[r2SCAN] HfMo8Ga [R-3m]: net spin moment = 0.0 μB per atom
[r2SCAN] 9R-barium metagermanate [R-3m]: density ρ = 6.56 g/cc, decomposition energy (negative if stable) = 92 meV per atom, E_coh = 5.30 eV atom⁻¹ [observed: BaGeO3 (hexagonal): density 4.73 g/cm³]
[HSE06] Sr2HfZrO6 [P21/c]: cell volume per atom = 14 Å^3/atom
[r²SCAN+rVV10] Zn4InGaO7 [P63/mmc]: density ρ = 6.11 g/cc, decomposition energy (negative if stable) = 15 meV per atom, E_coh = 4.30 eV atom⁻¹
[r2SCAN] CsCd13 [Fm-3c]: net spin moment = 0.0 μB per atom
[r²SCAN+rVV10] AZTS [Pna21]: ΔEf = -0.5 eV atom⁻¹
[r2SCAN] TlIn3I4 [Pm]: ΔEf = -0.6 eV atom⁻¹
[linear response in PBEsol] La4Th [R-3m]: total EPC strength = 1.21